r²SCAN+rVV10//rev-vdW-DF2 predicts that HCOOH* → HCO* + OH* on the Rh(111) surface with 1.9 (Cp) nm⁻² preadsorbed (A = 1.57 nm²) (remark: the same calculation in rev-vdW-DF2 missed its lab check on clean surfaces' barriers; any barrier to entering the layer is left out; the slab's lower magnetic state isn't used) has an energy of the transition state relative to the gas-phase reactant of -0.63 eV.
optB88-vdW//rev-vdW-DF2 gives the reaction Al(N(CH3)2)3* → Al(N(CH3)2)2* + N(CH3)2* on Al/Sc-terminated Al3Sc(111) precovered with 2.0 acac per nm² (2.03 nm² cell, acac: acetylacetonate) (remark: the same calculation in rev-vdW-DF2 missed its lab check on clean surfaces' barriers) an energy of the transition state relative to the gas-phase reactant of -1.17 eV and an energy of the transition state less that on the clean surface, both relative to the gas of 0.42 eV.
r²SCAN+rVV10 predicts that a surface Hf atom (bonded to 5 O and 2 F, and to O of the adsorbate; 1.3 Å below the adsorbate-free surface's top heavy atom) beside intact adsorbed H2O2 on fluorinated monoclinic HfO2(001) surface with 7.6 bridging F atoms per nm² (at a coverage of 0.95/nm²) (remark: one of several forms of this termination; the surface is metastable, as it has a lower form) has a shortest bond length Hf-O of 2.00 Å, a longest bond length Hf-O of 2.34 Å, a shortest bond length Hf-F of 2.12 Å, a longest bond length Hf-F of 2.13 Å and a bond length Hf-O (to the adsorbate) of 2.65 Å.
r²SCAN molecular dynamics predicts that one impact of a neutral 25 eV Ar atom on a-SiO2 with 1.4 free OH/nm² (incident along the normal, aimed at a point 0.1 Å from the highest Si atom, on a line that passes 1.28 Å from O at the top and 1.96 Å from H 0.1 Å above the top, slab at 0 K, at the moment of the greatest force on the projectile) (remark: the total energy wasn't well conserved; one trajectory, not a mean; a learned potential made the glass) has a kinetic energy of the projectile of 5.20 eV.
r²SCAN molecular dynamics predicts that one impact of a neutral 25 eV Ar atom on initially bare TiN(100), after adding 8.4 Cl per nm² (normal impact, in-plane distance from the aim point 1.36 Å for Cl (height 2.2 Å) and 1.01 Å for N (depth 0.3 Å), sample at 0 K, depths referenced to the topmost host atom, negative outward) (remark: one trajectory, not a mean) has a kinetic energy of the projectile (at 41 fs) of 13.68 eV, a kinetic energy of the projectile (at 50.6 fs) of 8.14 eV, a kinetic energy of the projectile (at 56.1 fs) of 3.89 eV, a kinetic energy of the projectile (at 67.5 fs) of 1.34 eV, a kinetic energy of the projectile (at 114.2 fs) of 2.11 eV and a kinetic energy of the projectile (at 153.5 fs) of 2.55 eV.
r²SCAN on HSE06 geometries gives Ir on Ga's site in zinc-blende GaAs [F-43m] (charge 0, spin 1, about Cs symmetry, nucleus: As with 4 Ga at 2.45 to 2.46 Å, 6.19 Å from the atom with the most spin, mean of 4 alike) (remark: the ground state is unsure) a quadrupole coupling eQVzz/h of ⁷⁵As of 6.18 MHz and a net spin on the atom (in its Voronoi cell) of 0.023 electrons.
LAK on r²SCAN geometries predicts that a Ga atom (neighbours O at 1.87, 1.88, 1.91 and 1.98 Å; H at 1.80 Å; nearest metal In at 3.05 Å; 1.8 Å from the defect) at interstitial H (charge -1; as H on metal; nearest metals Ga at 1.8 Å, In at 2.1 Å, In at 2.4 Å, In at 3.3 Å and Ga at 3.5 Å) in amorphous In-Ga-O with In:Ga = 1:2 (remark: such values missed their lab check; a learned potential made the glass; usually not the lowest form at this charge; includes a lasting rearrangement of the glass) has a quadrupole coupling C_Q of ⁷¹Ga of -15.7 MHz and a field-gradient asymmetry η of 0.70.
ωB97X-D3(BJ) predicts that the gas-phase formation of WH3(O)F and HF from WH2(O)F2 and H2 by protonolysis has a reaction entropy at 298 K and 1 bar of 22.3 J/(mol K) and a zero-point contribution to the reaction enthalpy of 11.7 kJ/mol.